Formula & System & Functional & Remark & Electronic reaction energy ΔEr [eV] & Reaction Gibbs energy at 200 °C with all gaseous species at partial pressures of 1 bar [eV] & Reaction Gibbs energy at 300 °C with all gaseous species at partial pressures of 1 bar [eV] & Reaction Gibbs energy at 400 °C with all gaseous species at partial pressures of 1 bar [eV] \\
\hline
reaction Mo(N(CH3)2)4(g) + 4 HI(g) → Mo(s) + 2 CH3NCH2(g) + 4 CH3I(g) + 2 NH3(g) & - & optB88-vdW//rev-vdW-DF2 & this method missed its lab check, putting depositions too far uphill & -0.21 & -2.50 & -3.00 & -3.49 \\
the reaction TiI4(g) + 4 SiH3N(CH3)2(g) → TiSi2(s) + 4 CH3NCH2(g) + 2 SiI2(g) + 8 H2(g) & - & r²SCAN+rVV10//rev-vdW-DF2 & this method missed its lab check, putting depositions too far uphill & 9.64 & 3.16 & 2.03 & 0.88 \\
reaction Pt(CH3)2(cod)(g) + 2 SiH3Cl(g) → PtSi(s) + SiCl2(g) + 4 C2H2(g) + 5 H2(g) + 2 CH3(g) & cod: 1,5-cyclooctadiene & RPBE//rev-vdW-DF2 & this method missed its lab check, putting depositions too far uphill & 11.63 & 4.01 & 2.67 & 1.32 \\
reaction RuCl2(CO)3(g) → Ru(s) + Cl2(g) + 3 CO(g) & - & r²SCAN+rVV10//rev-vdW-DF2 & this method missed its lab check, putting depositions too far uphill & 4.35 & 2.24 & 1.84 & 1.45 \\
reaction Ni(EtCp)2(g) + 6 SiH2Cl2(g) → NiSi2(s) + 2 cyclo[C(CCH2)CHCHCHCH](g) + 4 SiHCl3(g) + 7 H2(g) & - & RPBE//rev-vdW-DF2 & this method missed its lab check, putting depositions too far uphill & 3.70 & -0.56 & -1.25 & -1.96 \\
MoBr4(g) + 4 SiH3N(CH3)2(g) → MoSi2(s) + 4 HN(CH3)2(g) + 2 SiBr2(g) + 4 H2(g) & - & RPBE//rev-vdW-DF2 & this method missed its lab check, putting depositions too far uphill & -0.38 & -3.14 & -3.71 & -4.29 \\
reaction Rh(C2H4)2Cp(g) + 1/2 H2(g) → Rh(s) + CpH(g) + 2 C2H4(g) & - & r²SCAN+rVV10//rev-vdW-DF2 & this method missed its lab check, putting depositions too far uphill & 0.48 & -0.75 & -1.00 & -1.24 \\
reaction 2 RuH2(PF3)4(g) + 3 SiH4(g) → Ru2Si3(s) + 8 PF3(g) + 8 H2(g) & - & r²SCAN+rVV10//rev-vdW-DF2 & this method missed its lab check, putting depositions too far uphill & 2.70 & -5.17 & -6.65 & -8.12 \\
reaction WCl6(g) + 5 SiH3CH3(g) → WSi2(s) + 3 SiCl2(g) + 15/2 H2(g) + 5 CH3(g) & - & RPBE//rev-vdW-DF2 & this method missed its lab check, putting depositions too far uphill & 9.82 & 2.80 & 1.54 & 0.26 \\
the reaction Ir(CH2CHCHCH2)Cp(g) → Ir(s) + 9/2 C2H2(g) + H2(g) & - & optB88-vdW//rev-vdW-DF2 & this method missed its lab check, putting depositions too far uphill & 8.53 & 4.48 & 3.75 & 3.02 \\
reaction 1/3 IrAl(s) + Al(CH3)2Cl(g) → 1/3 AlCl3(s) + 1/3 IrAl3(s) + 1/2 C(s) + 3/2 CH4(g) & - & optB88-vdW//rev-vdW-DF2 & this method missed its lab check, putting depositions too far uphill & -1.29 & -1.14 & -1.12 & -1.09 \\
the reaction NbCp(CO)4(g) + 2 SiH3CH3(g) → NbSi2(s) + 5/3 CH3CCH(g) + 4 CO(g) + 7/6 H2(g) + 2 CH4(g) & - & r²SCAN+rVV10//rev-vdW-DF2 & this method missed its lab check, putting depositions too far uphill & 3.83 & -0.16 & -0.96 & -1.74 \\
reaction Ni(Me-amd)2(g) → Ni(s) + HMe-amd(g) + CH3NC(CH3)NCH2(g) & HMe-amd: N,N'-dimethylacetamidine, Me-amd: N,N'-dimethylacetamidinate & optB88-vdW//rev-vdW-DF2 & this method missed its lab check, putting depositions too far uphill & 0.31 & -0.51 & -0.67 & -0.83 \\
reaction Ti(N(CH3)2)4(g) + 7 AlH3(N(CH3)3)(g) → Al3Ti(s) + 4 AlH2(N(CH3)2)(g) + 7 N(CH3)3(g) + 13/2 H2(g) & - & rev-vdW-DF2 & this method missed its lab check, putting depositions too far uphill & 2.21 & -4.01 & -5.20 & -6.39 \\
reaction Rh(s) + O2(g) → RhO2(s) & - & rev-vdW-DF2 & not checked against measurements & -2.83 & -1.84 & -1.65 & -1.45 \\